Simulation summary

Q: What does r²SCAN+rVV10 give for a free-standing (100) film of 6 cation layers cut from polar orthorhombic (Pca21) Hf0.5Zr0.5O2 (polar axis c, Hf and Zr in alternate planes, with 2 NH3 taken up on each face per 26 Å² cell) (remark: not checked against measurements; sensitive to the arrangement of H)?
A: The vacuum level at the polarization's positive face minus that at its negative face is -0.31 eV.